Within r²SCAN, an O atom (neighbours Ga at 1.88 Å (which has 4 O), Ga at 1.92 Å (3 O), Ga at 1.96 Å (5 O); 2.39 Å from the defect) at an O vacancy (charge +1; the missing O was bonded to 1 In and 2 Ga; nearest metals Ga at 1.5 Å, Ga at 2.5 Å, In at 2.6 Å, In at 3.4 Å and Ga at 3.6 Å) in amorphous In-Ga oxide (In:Ga = 1:5) (remark: a learned potential made the glass; this form is never the stable one in HSE06) is found to have a s-orbital spin population in the atom's PAW sphere of 0.009 electrons and a p-orbital spin population in the atom's PAW sphere of 0.052 electrons.
A Ga atom (neighbours O at 1.83, 1.87 and 1.88 Å; nearest metal Ga at 2.90 Å; 4.12 Å from the defect) with the most spin in its sphere at an O vacancy holding one H (charge 0; as H on metal; the missing O was bonded to 1 Ga and 3 Zn; nearest metals Ga at 1.8 Å, Zn at 1.9 Å, Zn at 2.2 Å, Zn at 2.7 Å and Zn at 3.3 Å) in amorphous indium gallium zinc oxide with an atomic ratio of In:Ga:Zn = 1:3:6 was studied in HSE06 on r2SCAN geometries (remark: a learned potential made the glass; this form is never the stable one in HSE06), where its s-orbital spin population in the atom's PAW sphere equals 0.133 electrons, its p-orbital spin population in the atom's PAW sphere equals 0.127 electrons and its d-projected spin population within the atomic PAW sphere equals 0.010 electrons.
Within LAK on r2SCAN geometries, an O atom (neighbours Zn at 1.94 Å (which has 4 O), Ga at 1.95 Å (4 O), In at 2.13 Å (5 O), In at 2.44 Å (5 O); 2.93 Å from the defect) at an O vacancy (charge +1; the missing O was bonded to 1 In and 3 Zn; nearest metals In at 2.1 Å, Zn at 2.1 Å, Zn at 2.4 Å, Zn at 3.0 Å and Zn at 3.1 Å) in a-InGaZnO4 at a low density of 4.75 g/cm³ (remark: a learned potential made the glass; it may ionize in a larger cell; this form is never the stable one in HSE06) is found to have a s-orbital spin population in the atom's PAW sphere of 0.008 electrons and a p-orbital spin population in the atom's PAW sphere of 0.034 electrons.
An In atom (neighbours O at 2.10, 2.20, 2.21, 2.27, 2.31 and 2.54 Å; nearest metal Ga at 3.05 Å; 4.62 Å from the defect) at an O vacancy (charge +1; the missing O was bonded to 2 In and 2 Zn; nearest metals In at 2.0 Å, Zn at 2.2 Å, Zn at 2.6 Å, In at 3.2 Å and In at 3.5 Å) in amorphous In-Ga-Zn oxide (In:Ga:Zn = 4:2:3) was studied in r²SCAN (remark: a learned potential made the glass; it may ionize in a larger cell; this form is never the stable one in HSE06), where its s-orbital spin population in the atom's PAW sphere equals 0.010 electrons, its p-orbital spin population in the atom's PAW sphere equals 0.000 electrons and its d-projected spin population within the atomic PAW sphere equals 0.000 electrons.
Within r²SCAN, a Ga atom (neighbours O at 1.87, 1.88 and 1.89 Å; nearest metal Zn at 2.69 Å; 1.77 Å from the defect) with the most spin in its sphere at an O vacancy (charge +1; the missing O was bonded to 2 Ga and 2 Zn; nearest metals Zn at 1.4 Å, Ga at 1.8 Å, Zn at 2.3 Å, Ga at 2.3 Å and Ga at 3.4 Å) in amorphous indium gallium zinc oxide with an atomic ratio of In:Ga:Zn = 1:3:2 (remark: a learned potential made the glass; this form is never the stable one in HSE06) is found to have a s-orbital spin population in the atom's PAW sphere of 0.116 electrons, a p-orbital spin population in the atom's PAW sphere of 0.110 electrons and a d-projected spin population within the atomic PAW sphere of 0.007 electrons.
Within r²SCAN, a Zn atom (neighbours O at 1.89, 1.94 and 1.98 Å; nearest metal Zn at 2.72 Å; 1.92 Å from the defect) with the most spin in its sphere at an O vacancy (charge +1; the missing O was bonded to 4 Zn; nearest metals Zn at 1.9 Å, Zn at 1.9 Å, Zn at 2.0 Å, Zn at 2.4 Å and Zn at 3.4 Å) in amorphous In-Zn-O with In:Zn = 1:2 (remark: a learned potential made the glass; it may ionize in a larger cell; this form is never the stable one in HSE06) is found to have a s-orbital spin population in the atom's PAW sphere of 0.025 electrons, a p-orbital spin population in the atom's PAW sphere of 0.031 electrons and a d-projected spin population within the atomic PAW sphere of 0.011 electrons.
Within LAK on r2SCAN geometries, a Ga atom (neighbours O at 1.91, 1.92, 1.99 and 2.16 Å; nearest metal Ga at 2.98 Å; 2.01 Å from the defect) with the most spin in its sphere at an O vacancy holding one H (charge 0; as H on metal; the missing O was bonded to 3 Ga; nearest metals Ga at 1.9 Å, Ga at 2.0 Å, Ga at 2.4 Å, Ga at 3.4 Å and Ga at 3.6 Å) in amorphous-phase Ga2O3 (remark: a learned potential made the glass; it may ionize in a larger cell; this form is never the stable one in HSE06) is found to have a s-orbital spin population in the atom's PAW sphere of 0.221 electrons, a p-orbital spin population in the atom's PAW sphere of 0.082 electrons and a d-projected spin population within the atomic PAW sphere of 0.000 electrons.
Within HSE06 on r2SCAN geometries, an H atom (neighbours Zn at 1.73 Å (which has 4 O); nearest O at 2.24 and 2.44 Å) with the most spin in its sphere at interstitial H (charge 0; as H on metal; nearest metals Zn at 1.7 Å, In at 2.6 Å, In at 2.7 Å, Zn at 3.0 Å and Ga at 3.0 Å) in amorphous indium gallium zinc oxide with an atomic ratio of In:Ga:Zn = 3:1:2 (remark: a learned potential made the glass; the structure isn't a minimum in HSE06; this form is never the stable one in HSE06) is found to have a s-orbital spin population in the atom's PAW sphere of 0.283 electrons.
A Zn atom (neighbours O at 1.94, 1.96 and 1.98 Å; nearest metal Zn at 2.93 Å; 1.8 Å from the defect) with the most spin in its sphere at an O vacancy (charge +1; the missing O was bonded to 1 In and 3 Zn; nearest metals Zn at 1.8 Å, Zn at 2.0 Å, Zn at 2.4 Å, In at 2.6 Å and Zn at 3.1 Å) in amorphous In-Zn oxide (In:Zn = 1:3) was studied in LAK on r2SCAN geometries (remark: a learned potential made the glass; it may ionize in a larger cell; this form is never the stable one in HSE06), where its s-orbital spin population in the atom's PAW sphere equals 0.044 electrons, its p-orbital spin population in the atom's PAW sphere equals 0.040 electrons and its d-projected spin population within the atomic PAW sphere equals 0.004 electrons.
Within HSE06 on r2SCAN geometries, a Zn atom (neighbours O at 1.92, 1.98, 1.98 and 2.00 Å; H at 1.70 Å; nearest metal Zn at 2.83 Å; 1.7 Å from the defect) at interstitial H (charge 0; as H on metal; nearest metals Zn at 1.7 Å, In at 2.3 Å, In at 2.5 Å, In at 3.1 Å and Zn at 3.2 Å) in amorphous indium gallium zinc oxide with an atomic ratio of In:Ga:Zn = 5:1:6 (remark: a learned potential made the glass; the structure isn't a minimum in HSE06; this form is never the stable one in HSE06) is found to have a s-orbital spin population in the atom's PAW sphere of -0.013 electrons, a p-orbital spin population in the atom's PAW sphere of -0.003 electrons and a d-projected spin population within the atomic PAW sphere of 0.092 electrons.
Within r²SCAN, a Ga atom (neighbours O at 1.85, 1.86 and 1.87 Å; H at 1.70 Å; nearest metal Ga at 3.06 Å; 1.7 Å from the defect) at an O vacancy holding one H (charge 0; as H on metal; the missing O was bonded to 2 Ga and 1 Zn; nearest metals Ga at 1.8 Å, Ga at 2.0 Å, Zn at 2.4 Å, Ga at 3.6 Å and Ga at 3.7 Å) in amorphous Ga-Zn-O with Ga:Zn = 1:1 (remark: a learned potential made the glass; this form is never the stable one in HSE06) is found to have a s-orbital spin population in the atom's PAW sphere of 0.020 electrons, a p-orbital spin population in the atom's PAW sphere of 0.027 electrons and a d-projected spin population within the atomic PAW sphere of 0.004 electrons.
Within HSE06 on r2SCAN geometries, an O atom (neighbours Ga at 2.02 Å (which has 6 O), In at 2.14 Å (4 O), In at 2.27 Å (5 O), In at 2.32 Å (4 O); 2.91 Å from the defect) at an O vacancy (charge +1; the missing O was bonded to 4 In; nearest metals In at 1.9 Å, In at 2.3 Å, In at 2.5 Å, In at 2.7 Å and In at 3.6 Å) in amorphous indium gallium zinc oxide with an atomic ratio of In:Ga:Zn = 2:1:1 (remark: a learned potential made the glass; this form is never the stable one in HSE06) is found to have a s-orbital spin population in the atom's PAW sphere of 0.005 electrons and a p-orbital spin population in the atom's PAW sphere of 0.043 electrons.
An In atom (neighbours O at 2.14, 2.18, 2.19, 2.22, 2.24 and 2.38 Å; nearest metal Zn at 3.00 Å; 4.98 Å from the defect) at an O vacancy (charge +1; the missing O was bonded to 2 In and 1 Ga; nearest metals In at 1.5 Å, Ga at 2.6 Å, In at 2.7 Å, Zn at 3.2 Å and In at 4.7 Å) in amorphous indium gallium zinc oxide with an atomic ratio of In:Ga:Zn = 4:1:1 was studied in LAK on r2SCAN geometries (remark: a learned potential made the glass; this form is never the stable one in HSE06), where its s-orbital spin population in the atom's PAW sphere equals 0.002 electrons, its p-orbital spin population in the atom's PAW sphere equals 0.001 electrons and its d-projected spin population within the atomic PAW sphere equals 0.001 electrons.
An In atom (neighbours O at 2.02, 2.08, 2.11, 2.14 and 2.57 Å; nearest metal Zn at 3.06 Å; 5.0 Å from the defect) at an O vacancy (charge +1; the missing O was bonded to 2 In and 1 Ga; nearest metals In at 2.1 Å, Ga at 2.5 Å, In at 2.6 Å, Zn at 3.1 Å and In at 4.0 Å) in amorphous indium gallium zinc oxide with an atomic ratio of In:Ga:Zn = 1:1:2 was studied in r²SCAN (remark: a learned potential made the glass; this form is never the stable one in HSE06), where its s-orbital spin population in the atom's PAW sphere equals 0.002 electrons, its p-orbital spin population in the atom's PAW sphere equals 0.000 electrons and its d-projected spin population within the atomic PAW sphere equals 0.000 electrons.
An H atom (neighbours Ga at 1.59 Å (which has 3 O), Ga at 1.92 Å (5 O); nearest O at 2.46 and 2.57 Å) at an O vacancy holding one H (charge 0; as H on metal; the missing O was bonded to 1 In and 3 Ga; nearest metals Ga at 1.8 Å, Ga at 2.0 Å, Ga at 2.4 Å, In at 2.5 Å and Ga at 3.3 Å) in amorphous indium gallium zinc oxide with an atomic ratio of In:Ga:Zn = 1:4:1 was studied in r²SCAN (remark: a learned potential made the glass; this form is never the stable one in HSE06), where its s-orbital spin population in the atom's PAW sphere equals 0.000 electrons.
Within r²SCAN, a Ga atom (neighbours O at 1.80, 1.82, 1.83 and 1.93 Å; nearest metal Zn at 3.00 Å; 4.48 Å from the defect) at an O vacancy (charge +1; the missing O was bonded to 5 Zn; nearest metals Zn at 2.2 Å, Zn at 2.2 Å, Zn at 2.3 Å, Zn at 2.4 Å and Zn at 2.7 Å) in amorphous Ga-Zn oxide (Ga:Zn = 1:5) (remark: a learned potential made the glass; it may ionize in a larger cell; this form is never the stable one in HSE06) is found to have a s-orbital spin population in the atom's PAW sphere of 0.003 electrons, a p-orbital spin population in the atom's PAW sphere of 0.003 electrons and a d-projected spin population within the atomic PAW sphere of 0.001 electrons.
An In atom (neighbours O at 2.08, 2.10, 2.14, 2.19 and 2.20 Å; nearest metal In at 3.13 Å; 2.27 Å from the defect) at an O vacancy (charge +1; the missing O was bonded to 2 In and 1 Zn; nearest metals In at 2.1 Å, In at 2.3 Å, Zn at 2.3 Å, In at 3.0 Å and In at 3.2 Å) in amorphous indium gallium zinc oxide with an atomic ratio of In:Ga:Zn = 2:1:3 was studied in LAK on r2SCAN geometries (remark: a learned potential made the glass; this form is never the stable one in HSE06), where its s-orbital spin population in the atom's PAW sphere equals 0.001 electrons, its p-orbital spin population in the atom's PAW sphere equals 0.002 electrons and its d-projected spin population within the atomic PAW sphere equals 0.005 electrons.
An O atom (neighbours Zn at 1.97 Å (which has 4 O), Zn at 1.99 Å (5 O), In at 2.21 Å (6 O), In at 2.29 Å (6 O); 2.65 Å from the defect) at interstitial H (charge 0; as H on metal; nearest metals Zn at 1.8 Å, Zn at 1.8 Å, Zn at 2.9 Å, Zn at 3.1 Å and In at 3.6 Å) in amorphous In-Zn-O with In:Zn = 1:1 was studied in LAK on r2SCAN geometries (remark: a learned potential made the glass; this form is never the stable one in HSE06), where its s-orbital spin population in the atom's PAW sphere equals 0.003 electrons and its p-orbital spin population in the atom's PAW sphere equals 0.071 electrons.
An H atom (neighbours Zn at 1.78 Å (which has 4 O), Ga at 2.19 Å (5 O); nearest O at 2.11 and 2.59 Å) with the most spin in its sphere at interstitial H (charge 0; as H on metal; nearest metals Zn at 1.8 Å, Ga at 2.2 Å, In at 3.2 Å, In at 3.3 Å and Ga at 3.3 Å) in amorphous indium gallium zinc oxide with an atomic ratio of In:Ga:Zn = 1:2:1 was studied in HSE06 on r2SCAN geometries (remark: a learned potential made the glass; the structure isn't a minimum in HSE06; this form is never the stable one in HSE06), where its s-orbital spin population in the atom's PAW sphere equals 0.269 electrons.
An O atom (neighbours Ga at 1.81 Å (which has 4 O), Zn at 1.90 Å (4 O), Zn at 1.97 Å (5 O); 2.46 Å from the defect) at an O vacancy holding two H (charge +1; as unbonded H and H on metal; the missing O was bonded to 3 Ga; nearest metals Ga at 1.7 Å, Ga at 2.1 Å, Ga at 2.5 Å, Ga at 3.0 Å and Ga at 3.4 Å) in amorphous Ga-Zn-O with Ga:Zn = 5:1 was studied in HSE06 on r2SCAN geometries (remark: a learned potential made the glass; this form is never the stable one in HSE06), where its s-orbital spin population in the atom's PAW sphere equals 0.003 electrons and its p-orbital spin population in the atom's PAW sphere equals 0.046 electrons.
An O atom (neighbours Zn at 1.92 Å (which has 4 O), Zn at 2.10 Å (4 O), In at 2.12 Å (5 O), In at 2.29 Å (4 O); 2.8 Å from the defect) at an O vacancy (charge +1; the missing O was bonded to 3 In and 1 Zn; nearest metals In at 1.9 Å, In at 2.1 Å, In at 2.7 Å, Zn at 2.7 Å and In at 3.6 Å) in amorphous indium gallium zinc oxide with an atomic ratio of In:Ga:Zn = 5:1:3 was studied in r²SCAN (remark: a learned potential made the glass; it may ionize in a larger cell; this form is never the stable one in HSE06), where its s-orbital spin population in the atom's PAW sphere equals 0.006 electrons and its p-orbital spin population in the atom's PAW sphere equals 0.046 electrons.